Simulation summary

* 4H-SiC, Pt atom occupying a Si lattice site (PtSi), 4H polytype, hexagonal silicon site, q = -1, 3 unpaired spins: GGA-PBEsol (remark: its small supercell probably lowers the symmetry; from a small supercell, whose images affect the defect strongly) on-site spring constant k$_{min}$ of platinum in the most compliant direction 14.5 eV/Å², intermediate principal value of the onsite force-constant tensor Φ$_{ii}$ of the platinum atom 15.3 eV/Å², on-site force constant of Pt along the stiffest direction 15.3 eV/Å²
* diamond-cubic Ge (Fd-3m), Pt on Ge's site, neutral: r²SCAN (remark: rough, as its electronic state depends on the k-points) on-site spring constant k$_{min}$ of platinum in the most compliant direction 12.2 eV/Å², intermediate principal value of the onsite force-constant tensor Φ$_{ii}$ of the platinum atom 12.2 eV/Å², on-site force constant of Pt along the stiffest direction 16.8 eV/Å²
* magnesium oxide (MgO) (No. 225), Pt atom occupying a Mg lattice site (PtMg), neutral defect with 2 unpaired electrons: HSE isotropic on-site force constant of Pt 16.8 eV/Å²
* diamond cubic Si, Pt interstitial defect (Pt$_{i}$), neutral charge state: r²SCAN (remark: rough, as an atom is too loosely held to be harmonic) on-site spring constant k$_{min}$ of platinum in the most compliant direction 0.9 eV/Å², intermediate principal value of the onsite force-constant tensor Φ$_{ii}$ of the platinum atom 11.4 eV/Å², on-site force constant of Pt along the stiffest direction 11.4 eV/Å²
* zinc-blende GeSi (No. 216), Pt atom occupying a Ge lattice site (PtGe), ordered host, defect in charge state 0: GGA-PBEsol (remark: rough, as its electronic state depends on the k-points; rough, as an atom is too loosely held to be harmonic; the force constants are rough) on-site spring constant k$_{min}$ of platinum in the most compliant direction 13.3 eV/Å², intermediate principal value of the onsite force-constant tensor Φ$_{ii}$ of the platinum atom 13.3 eV/Å², on-site force constant of Pt along the stiffest direction 18.8 eV/Å²